Calculated properties

We ran HSE06 on NaLaTi2O6 (space group R3, No. 146) and found that its Debye temperature (elastic) is 505.7 K. When Be3ZnS3Se (space group R3m, No. 160) is calculated with PBEsol, the Debye temperature (elastic) is 500.3 K. We ran GFN1-xTB (tight binding) on ordered In0.8Ga0.2P0.8As0.2 (space group Imm2, No. 44) and found that its Debye temperature (elastic) is 259.6 K. We ran optB88-vdW on Sc2PdCu (space group P4/mmm, No. 123) and found that its Debye temperature (elastic) is 321.7 K.